Simulation summary

formula & space group & functional & modulus of rigidity (G) [GPa] & modulus of elasticity [GPa] & lab value \\
\hline
TlPbVO4 & Ama2 & r2SCAN & 15.5 & 40 & - \\
PdSbO4 & Cmmm & r2SCAN & 61 & 166 & - \\
iron(III) tantalate (FeTaO4) & P2/c & r2SCAN & 86 & 226 & - \\
Cs2HgSnPo4 & I-42m & r2SCAN+rVV10 & 8 & 21 & - \\
HfRhPd2 & P4/mmm & r2SCAN & 96 & 251 & - \\
Tm6FeBi2 & P-62m & r2SCAN & 37 & 94 & - \\
Y2CoRu3Si4 & P-4m2 & r2SCAN & 89 & 225 & - \\
ZnZr2N2Cl4 & R-3m & r2SCAN+rVV10 & 21 & 54 & - \\
NiAs-type chromium antimonide & - & r2SCAN & 49 & 121 & - \\
Ba2OClF & Cmme & r2SCAN+rVV10 & 10 & 26 & - \\
CaBe2N2 & I4/mcm & r2SCAN+rVV10 & 73 & 183 & - \\
Sb2O3 & Pccn & r2SCAN+rVV10 & 30 & 69 & - \\
W & Im-3m & PBE & 150 & 387 & shear modulus 160.6 GPa (bcc), Young's modulus 407 GPa (bcc, 293 K) \\
Li2SrPb & Fm-3m & r2SCAN & 20.2 & 49 & - \\
ScOsSi & P-62m & r2SCAN & 127 & 312 & - \\
alpha-lithium amide & I-4 & r2SCAN & 16.4 & 41 & - \\
sodium hexafluorophosphate (NaPF6) & Fm-3m & PBE & 9.1 & 24 & - \\
L12 Ni3Sn & - & r2SCAN & 86 & 224 & - \\
Tl3Bi2O4Cl3 & P4/mmm & r2SCAN+rVV10 & 23 & 60 & - \\
epsilon-FeSi-type nickel monosilicide & - & r2SCAN & 45.8 & 128 & NiSi (Pnma): Young's modulus 132 GPa (average for polycrystalline thin film) \\
Li2CdGe & P4/nmm & r2SCAN & 24 & 62 & - \\
EuNb4S5 & P-6m2 & r2SCAN & 71 & 180 & - \\
MgMnAl2O6 & R3 & r2SCAN+U & 139 & 345 & - \\
Tl2Cl3 & R-3 & r2SCAN+rVV10 & 4 & 12 & - \\
ScAu4 & I4/m & PBE & 41 & 111 & - \\
Cs2Mg3Sn3O10 & C2/m & r2SCAN & 32 & 83 & - \\
Th3Ni2RuAl3 & P-62m & r2SCAN & 43 & 114 & - \\
wurtzite BeO & P63mc & r2SCAN & 167 & 402 & shear modulus 165 GPa (polycrystal, 293 K), Young's modulus 310 GPa (ceramic, 98% BeO) \\
α-AlF3 & R-3c & r2SCAN & 69.1 & 137 & - \\
LiCuBe4 & P63mc & r2SCAN & 113.6 & 249 & - \\
CsK2Au3Bi2 & C2/m & r2SCAN+rVV10 & 8 & 20 & - \\
tantalum oxynitride (TaON) & Pca21 & r2SCAN & 130 & 338 & - \\